First-principles data

Calculations on the neutral point defect $\mathrm{V_{Fe}}$ in filled skutterudite ThFe$_4$P$_{12}$ (supercell size: 34 atoms) with DFT (r2SCAN) yield an average outward movement of the atoms coordinating the defect site of 0.059 angstrom and a maximum host-atom displacement of 0.069 angstrom.